First-principles data

With r²SCAN with HSE06 band edges, we obtain for a lanthanum monovacancy (VLa) in La2ZnPdO6 (space group P21/c) a no. of unpaired e⁻ (charge 0) of 1, a no. of unpaired e⁻ (charge -1) of 0.00, a no. of unpaired e⁻ (charge -2) of 1 and a no. of unpaired e⁻ (charge -3) of 0.00. Calculations on Si vacancy in AgCuHgSiS4 (space group I-4) with r²SCAN with HSE06 band edges yield a no. of unpaired e⁻ (charge +3) of 1, a no. of unpaired e⁻ (charge +2) of 0.00, a no. of unpaired e⁻ (charge 0) of 0.00, a no. of unpaired e⁻ (charge -1) of 1 and a no. of unpaired e⁻ (charge -2) of 0.00.